Calculated properties

| Compound | Space group | Case | Theory | Remark | Energy relative to the R32 order with 67% unlike pairs [meV/atom] |
|---|---|---|---|---|---|
| VW2N3 | R32 | R32 order with 58% unlike pairs | DFT-PBE | doubtful: it includes the strain energy of another functional's geometry | 7.930 |
| W2MoN3 | R32 | R32 order with 42% unlike pairs | DFT-r2SCAN | doubtful: it includes the strain energy of another functional's geometry | -4.018 |